Crystal, Symmetry, Method, Remark, Energy of mixing from YCu and YIn in the Pm-3m structure [meV/atom]
tetragonal Y2InCu, P4/mmm, WC, doubtful: it includes the strain energy of another functional's geometry, 68.80